At the r2SCAN level, barium gold aluminum germanide (BaAuAl2Ge) [I4mm] shows an absorptive part of the interband relative permittivity at 3 eV of 16 and an absorptive part of the interband relative permittivity at 5 eV of 6.5.